Computed values

When Al(CH<sub>3</sub>)<sub>3</sub>* ⟶ Al(CH<sub>3</sub>)<sub>2</sub>* + CH<sub>3</sub>* on Al/Ir-terminated IrAl(110) with an Cl areal density of 7.8 atoms per nm² (slab cell with a surface area of 1.02 nm²) is calculated with harmonic transition-state theory on RPBE//rev-vdW-DF2 (remark: the layer rearranges into a higher form than its reference, and a lower one may exist; any barrier to entering the layer is left out; only an estimate, as no saddle converged), the log10 of the reaction probability per collision from the gas (300 °C, if the layer doesn't block it) is -11.9.

We ran harmonic transition-state theory on rev-vdW-DF2 on the reaction Si<sub>3</sub>H<sub>8</sub>* → SiH<sub>3</sub>SiHSiH<sub>3</sub>* + H* on Ni-terminated δ-Ni<sub>2</sub>Si(100) (axes b < a < c) precovered with 2.9 PF<sub>3</sub> per nm² (slab cell with a surface area of 1.05 nm²) (remark: this method missed its lab check on clean surfaces' barriers; the layer rearranges into a higher form than its reference, and a lower one may exist) and found that its log10 of the reaction probability per collision from the gas (300 °C, if the layer doesn't block it) is 0.0.